{"compound": "trigonal intermetallic PtAuInSn", "space_group": "P3m1", "method": "r²SCAN", "ρ_calc [g/cm3]": 12.16, "signed distance to the hull of all other phases (positive above) [meV per atom]": 23, "cohesive energy of the solid [eV per atom]": 4.11, "D(EF) [per eV per atom]": 0.41}
{"compound": "TiMoRe", "space_group": "P-3m1", "method": "r²SCAN", "average C_abs/V of a small sphere in water (λ = 700–1350 nm) [μm² per μm³]": 4.2, "average C_abs/V of a small sphere in water (λ = 400–700 nm) [μm² per μm³]": 10.7}
{"compound": "orthorhombic Ba2SbTe2F3", "space_group": "Aem2", "method": "rev-vdW-DF2", "average volume per atom [Å³/atom]": 26.8}
{"compound": "trigonal intermetallic LiPt3BeZn", "space_group": "P3m1", "method": "r²SCAN", "ρ_calc [g/cm3]": 14.61, "cohesive energy of the solid [eV per atom]": 4.64, "D(EF) [per eV per atom]": 0.111}
{"compound": "monoclinic zirconium tin selenide ZrSnSe4", "space_group": "P2/m", "method": "r²SCAN+rVV10", "calculated band gap [eV]": 0.00}
{"compound": "BiMgI2", "space_group": "R-3m", "method": "r²SCAN+rVV10", "ρ_calc [g/cm3]": 5.58, "signed distance to the hull of all other phases (positive above) [meV per atom]": 35, "cohesive energy of the solid [eV per atom]": 2.68}
{"compound": "HfTiSn", "space_group": "P63/mmc", "method": "r²SCAN", "spin polarization of the current (negative for minority spin) [%]": 0.0, "lowest Drude plasma frequency in any crystal direction [eV]": 1.08, "highest Drude plasma frequency along any direction [eV]": 1.40, "ρλ product [10⁻¹⁶ Ω m²]": 95.0, "best-axis ρλ product [10⁻¹⁶ Ω m²]": 72.6, "ρλ figure of merit along the least favorable axis [10⁻¹⁶ Ω m²]": 112.4}
{"compound": "hexagonal Ar3Hg", "space_group": "P6_3/mmc", "method": "r²SCAN+D3", "m*e along the lightest axis [m_e]": 0.18, "DOS effective mass of electrons mde [m_e]": 5.64, "splitting between the lowest and next conduction bands at the conduction band minimum [eV]": 0.00, "closest approach in energy of the next band to the lowest conduction band in the vicinity of the CBM [eV]": 0.00, "mh* along the lightest direction [m_e]": 0.32, "m*_DOS,h [m_e]": 6.91}